DFT results

DFT (LDA) gives a (110)-oriented surface of AgInY₄ in P4/mmm, No. 123 (10.0 Å film) an electronic DOS in a window of about ±0.2 eV centered on the Fermi energy of 1.320 states/eV per atom.
DFT-r2SCAN gives iron pernitride (FeN₂) in Pnnm, No. 58 an electronic DOS in a window of about ±0.2 eV centered on the Fermi energy of 0.538 states/eV per atom.
DFT-r2SCAN predicts that a (110)-oriented surface of Ge₂SnTe₄ in C2/m, No. 12 (11.6 Å film) has an electronic DOS in a window of about ±0.2 eV centered on the Fermi energy of 0.180 states/eV per atom.
DFT-r2SCAN gives the (100) surface of Ca3Pt2Au in Cmmm (9.8 Å film) an electronic DOS in a window of about ±0.2 eV centered on the Fermi energy of 0.307 states/eV per atom.
BEEF-vdW predicts that a (010)-oriented surface of Ag₃LiO₆Ru₂ in C2/m, No. 12 (13.3 Å film) (remark: doubtful: the cells may be in different spin or electronic states, so their differences needn't come from the stated change) has an electronic DOS in a window of about ±0.2 eV centered on the Fermi energy of 0.494 states/eV per atom and a spin polarization near the Fermi level of -35.16 %.
DFT-r2SCAN predicts that a (11-20)-oriented surface of Co₂NiSi₅V in P3m1, No. 156 (7.5 Å film) has an electronic DOS in a window of about ±0.2 eV centered on the Fermi energy of 0.407 states/eV per atom.
TM gives a (110)-oriented surface of half-Heusler RuSbZr (11.1 Å film) an electronic DOS in a window of about ±0.2 eV centered on the Fermi energy of 0.974 states/eV per atom.
DFT (LDA) predicts that a (100)-oriented surface of AgCaSr in I4mm, No. 107 (3.8 Å film) (remark: doubtful: the cells may differ in a second way, such as a distortion that only some of them made, so their differences needn't come from the stated change) has an electronic DOS in a window of about ±0.2 eV centered on the Fermi energy of 0.407 states/eV per atom.
rev-vdW-DF2 predicts that a (100)-oriented surface of CaGePt₂Si in P4/nmm, No. 129 (6.4 Å film) has an electronic DOS in a window of about ±0.2 eV centered on the Fermi energy of 0.571 states/eV per atom.
HISS predicts that a (010)-oriented surface of Ag₅In₂Sn₂ in P-1, No. 2 (10.1 Å film) (remark: doubtful) has an electronic DOS in a window of about ±0.2 eV centered on the Fermi energy of 0.267 states/eV per atom.
DFT-HSE06 gives a (110)-oriented surface of CHfN₃Zr₃ in P4mm, No. 99 (4.6 Å film) an electronic DOS in a window of about ±0.2 eV centered on the Fermi energy of 0.332 states/eV per atom.
LDA+SOC predicts that Heusler CeCu₂In has an electronic DOS in a window of about ±0.2 eV centered on the Fermi energy of 1.474 states/eV per atom and a largest on-site spin moment of 0.030 Bohr magnetons. As measured, CeCu2In (Fm-3m) has an ordered moment of 0.1 μB (for Ce).
DFT (LDA) gives a (11-20)-oriented surface of Au₂CaMg in R-3m, No. 166 (9.3 Å film) an electronic DOS in a window of about ±0.2 eV centered on the Fermi energy of 0.431 states/eV per atom.
GAM gives a (010)-oriented surface of Cr₂V₃W₃ in Immm, No. 71 (4.3 Å film) an electronic DOS in a window of about ±0.2 eV centered on the Fermi energy of 1.513 states/eV per atom.
DFT-PBEsol predicts that the (100) surface of Ca2Zn3 in P4/mbm (10.6 Å film) (remark: doubtful) has an electronic DOS in a window of about ±0.2 eV centered on the Fermi energy of 0.677 states/eV per atom.
DFT-r2SCAN gives a (10-10)-oriented surface of Ga₃Ge₂Sc₃Zn in P-62m, No. 189 (17.6 Å film) an electronic DOS in a window of about ±0.2 eV centered on the Fermi energy of 0.418 states/eV per atom.